DFT results

Q: What does LAK on r²SCAN geometries give for an H atom (neighbours In at 1.78 Å (which has 4 O), Zn at 1.88 Å (4 O); nearest O at 2.44 and 2.65 Å) at an O vacancy holding one H (charge 0; as H on metal; the missing O was bonded to 2 In and 2 Zn; nearest metals In at 2.0 Å, Zn at 2.2 Å, Zn at 2.2 Å, In at 2.2 Å and Ga at 2.7 Å) in InGaZnO4 (amorphous, low density, 5.24 g/cm³) (remark: a learned potential made the glass; it may ionize in a larger cell; this form is never the stable one in HSE06)?
A: The l = 0 component of the spin population in the atom's PAW augmentation sphere is 0.005 electrons.

Q: What does HSE06 give for N on O's site next to Zn on In's site in bixbyite In2O3 in Ia-3 (charge +3, spin 1/2, on the In site with 6 O at a mean 2.19 Å, about C1 symmetry, nucleus: In with 6 O at 2.12 to 2.31 Å, 3.39 Å from the atom with the most spin) (remark: the isotropic part lacks core polarization)?
A: The smallest-magnitude principal value of the ¹¹⁵In hyperfine tensor is 38.0 MHz, the indium-115 hyperfine tensor eigenvalue with the second-largest absolute value is 38.4 MHz and the largest-magnitude principal component of the indium-115 hyperfine interaction is 52.7 MHz.